Calculated properties

gas-phase protolysis Sc(Me-amd)Cp2 + HI → Sc(Me-amd)CpI + CpH, Me-amd: N,N'-dimethylacetamidinate
functional: ωB97X-D3(BJ)
d(Sc–I) of the new bond in the first product: 2.70 Å
Mayer bond order (MBO) of the newly formed Sc–I bond in the first product: 0.96
partial atomic charge (Hirshfeld) on Sc in product 1: 0.43 e
length of the newly formed H–C bond in the second product: 1.11 Å
Mayer's bond order for the new hydrogen-carbon bond in the second-listed product: 0.92